Calculations on the reaction SiHF* → SiH* + F* on Si-terminated HfSi(210) (axes b < c < a) with optB88-vdW//rev-vdW-DF2 (remark: not checked against measurements) yield an energy change of the surface reaction, each species adsorbed on its own of -0.25 eV.

With r2SCAN+rVV10//rev-vdW-DF2, we obtain for N2H4* → 2 NH2* on Cp-precovered Ir(211) (1.6 Cp/nm²) (1.82 nm² cell) (remark: not checked against measurements) an energy change of the surface reaction, each species adsorbed on its own of -2.63 eV.

Calculations on the reaction Al(CH3CH(CH2)CH3)2(dmap)* → Al(CH3CH(CH2)CH3)(dmap)* + CH3CH(CH2)CH3* on Al/Cu-terminated θ-CuAl2(101) (dmap: 1-dimethylamino-2-propoxide) with rev-vdW-DF2 (remark: this method puts whole depositions too far uphill) yield an energy change of the surface reaction, each species adsorbed on its own of -0.43 eV.

Calculations on CH4* → CH3* + H* on Si-terminated CoSi2(111) with 5.4 CH3 nm⁻² preadsorbed (simulation cell of 1.12 nm² in the surface plane) with RPBE//rev-vdW-DF2 (remark: not checked against measurements; the surface itself rearranges; the layer rearranges into a lower form than its reference) yield an energy change of the surface reaction, each species adsorbed on its own of -0.33 eV.

Calculations on the reaction N-H* + N-InMe2* → (N)2InMe* + CH4 (later ligand exchange; following N-H* + InMe3 → N-InMe2* + CH4; the grafted In is bonded to one N and two NH2 of the surface) on β-Si3N4(0001) with 6.0 NH2 and 6.0 NH per nm² (1.50 nm² cell) with HSE06-D3(BJ)//r2SCAN+rVV10 with a ωB97M-V cluster correction (remark: not checked against measurements) yield an energy of the separated products relative to the initial state of -0.17 eV, a reaction energy with the products still adsorbed of -0.31 eV and a gaseous product desorption energy of 0.14 eV.

Calculations on the reaction Al(CH3CH(CH2)CH3)3Cl* + NiCl* → Al(CH3CH(CH2)CH3)2Cl* + Ni(CH3CH(CH2)CH3)Cl* on Al-terminated Ni2Al3(10-11) with RPBE//rev-vdW-DF2 (remark: this method puts whole depositions too far uphill) yield an energy change of the surface reaction, each species adsorbed on its own of -0.21 eV.

With RPBE//rev-vdW-DF2, we obtain for the reaction Al(EtCp)Cl2* → AlCl2* + (EtCp)* on Al/Ru-terminated RuAl(110) (remark: this method puts whole depositions too far uphill; an adsorbate's ring lies on the surface, and has nearly left its metal) an energy change of the surface reaction, each species adsorbed on its own of -0.28 eV.

With rev-vdW-DF2, we obtain for Hf(NH)F* → Hf(NH)* + F* on Hf/N-terminated HfN(100) (remark: this method puts whole depositions too far uphill) an energy change of the surface reaction, each species adsorbed on its own of 0.81 eV.

With RPBE//rev-vdW-DF2, we obtain for the elementary step *SiF → *F + *Si on Rh(100) (remark: not checked against measurements) an energy change of the surface reaction, each species adsorbed on its own of 1.59 eV.

With r2SCAN on r2SCAN+rVV10 geometries, we obtain for the reaction Sn-O + HCl → Sn-Cl + H-O of one molecule with one Sn-O bond in a-SnO2 (attack at the Sn of one SnO5 unit, 1.97 Å bond picked for low final-state energy, leaving O shared by 2 Sn with a bridging angle of 142°) (remark: the same calculation in r2SCAN+rVV10 missed its lab check on reaction energies; a learned potential made the glass; other bonds change too; the search is unsure in glasses with a metal; the molecule falls apart with no barrier; the attacked bond doesn't fully break) a net reaction energy E_rxn (reference: molecule in vacuum and empty glass matrix, negative values favorable) of -0.12 eV.

Calculations on the ligand transfer F* + SiCl2(CH3)2 → Cl* + SiFCl(CH3)2, which hands Cl to a top Ga atom (originally bonded to 5 F) on GaF3(01-12) at its fivefold site (2.01 nm² cell) with rev-vdW-DF2//r2SCAN+rVV10 (remark: not checked against measurements; the ligand ends on another atom) yield a ΔE_rxn from the most strongly bound state found to the separated products of 1.11 eV.

With RPBE//rev-vdW-DF2, we obtain for the reaction Ru(PhEt)(chd)* + O* → Ru(PhEt)* + cyclo[CH(O)CH2CH2CHCHCH]* on Ru(10-11) (PhEt: ethylbenzene, chd: 1,3-cyclohexadiene) (remark: this method puts whole depositions too far uphill; an adsorbed state has a lower form, perhaps behind a barrier) an energy change of the surface reaction, each species adsorbed on its own of -1.45 eV.

With HSE06-D3(BJ)//r2SCAN+rVV10, we obtain for the reaction O-InMe(dmp)* + H2O → O-In(OH)(dmp)* + CH4 (co-reactant's ligand exchange; following O-H* + InMe2(dmp) → O-InMe(dmp)* + CH4; the grafted In is bonded to one O and one OH of the surface; dmp = 3-dimethylaminopropyl) on hydroxylated wurtzite ZnO(0001), with 5.6 bridging OH per nm² (1.08 nm² cell) (remark: not checked against measurements; other bonds change too; the polar slab has an unscreened field; the reference surface relaxed to a lower form) a net reaction energy including product desorption, from separated reactants to separated products of -0.47 eV, a pre-desorption reaction energy, from separated reactants to adsorbed products of -0.52 eV and a product desorption energy of 0.05 eV.

Calculations on the reaction Si-O + H2S → Si-SH + H-O of one molecule with one Si-O bond in P-doped silica glass (PSG, atomic P/Si = 1/8, Si32P4O74 supercell) (attack at the Si of one SiO4 unit, 1.63 Å bond picked for low final-state energy, leaving O shared by 2 Si with a bridging angle of 137°) with r2SCAN+rVV10 (remark: this method missed its lab check on reaction energies; the glass is a bond-switching model) yield a net reaction energy E_rxn (reference: molecule in vacuum and empty glass matrix, negative values favorable) of 0.07 eV.

Calculations on the reaction CH3NCH2* → CH3NCH* + H* on Al-terminated NiAl(100) with RPBE//rev-vdW-DF2 (remark: not checked against measurements) yield an energy change of the surface reaction, each species adsorbed on its own of -0.24 eV.

With HSE06-D3(BJ)//r2SCAN+rVV10, we obtain for the reaction O-Sc(C5H5)2* + O3 → O-Sc(C5H5)(C5H5O3)* (oxidant's insertion; following O-H* + ScCp3 → O-Sc(C5H5)2* + CpH; the grafted Sc is bonded to one O and one OH of the surface) on alpha-cristobalite SiO2 (101) surface, single silanol coverage 4.9 /nm² (1.63 nm² slab cell) (remark: not checked against measurements) a reaction energy from separated reactants to product of -1.41 eV and a reaction energy ΔE, separated reactants → product, at the most favorable site found of -1.49 eV.

Calculations on O loss from MoOBr* to give MoBr* and O* on the Si-terminated (110) facet of Mo3Si already carrying 17.7 Si adatoms per nm² (simulation cell of 1.35 nm² in the surface plane) with rev-vdW-DF2 (remark: this method puts whole depositions too far uphill; the surface itself rearranges; an adsorbed state may be short-lived; the search may have missed a lower arrangement of the layer) yield an energy change of the surface reaction, each species adsorbed on its own of -0.92 eV.

Calculations on the reaction Ni(tmeda)* → Ni(CH3N(CH3)CH2CHN(CH3)CH3)* + H* on Ni/Si-terminated NiSi(010) (axes b < a < c) (tmeda: tetramethylethylenediamine) with r2SCAN+rVV10//rev-vdW-DF2 (remark: this method puts whole depositions too far uphill) yield an energy change of the surface reaction, each species adsorbed on its own of -0.65 eV.

With r2SCAN+rVV10, we obtain for the reaction C=C + HCl → C(Cl)-CH of one molecule with one C=C bond in amorphous carbon hydrogenated to 36 at.% H (model composition C96H54) (representative 1.32 Å C=C bond, attacked C with 3 C neighbours, partner C with 3 C neighbours at 116° and 126° to the double bond) (remark: this method missed its lab check on reaction energies; the glass is a bond-switching model) a net reaction energy E_rxn (reference: molecule in vacuum and empty glass matrix, negative values favorable) of 1.62 eV.

Calculations on the reaction SiH3CH3* → CH3* + SiH3* on Si-terminated tetragonal MoSi2(112) precovered with 3.6 (Cp) per nm² (simulation cell of 1.65 nm² in the surface plane) with optB88-vdW//rev-vdW-DF2 (remark: not checked against measurements; the layer rearranges into a higher form than its reference, and a lower one may exist; the search may have missed a lower arrangement of the layer) yield an energy change of the surface reaction, each species adsorbed on its own of 0.09 eV.

Calculations on the reaction C2H4* → CH2CH* + H* on Al-terminated D023-ZrAl3(110) with RPBE//rev-vdW-DF2 (remark: not checked against measurements) yield an energy change of the surface reaction, each species adsorbed on its own of 0.34 eV.

With HSE06-D3(BJ)//r2SCAN+rVV10, we obtain for the reaction O-H* + O-SiH(NMe2)2* → (O)2SiH(NMe2)* + HNMe2 (later ligand exchange; following O-H* + SiH(NMe2)3 → O-SiH(NMe2)2* + HNMe2; the grafted Si is bonded to one O of the surface) on α-phase Al2O3(0001) surface after hydroxylation, with an areal density of bridging OH of 15.3 nm⁻² (1.37 nm² slab cell) (remark: not checked against measurements; other bonds change too) an E_rxn to fully separated products of 0.59 eV.

Calculations on the reaction CH3OH* → CH3O* + H* on Al/Cu-terminated η2-CuAl(001) (axes b < c < a) with r2SCAN+rVV10//rev-vdW-DF2 (remark: not checked against measurements) yield an energy change of the surface reaction, each species adsorbed on its own of -0.65 eV.

With rev-vdW-DF2, we obtain for the reaction Al(CH3)3* → Al(CH3)2* + CH3* on Al/Co-terminated CoAl(110) precovered with 6.6 CO per nm² (0.91 nm² cell) (remark: this method puts whole depositions too far uphill; an adsorbed state may be short-lived) an energy change of the surface reaction, each species adsorbed on its own of -1.07 eV.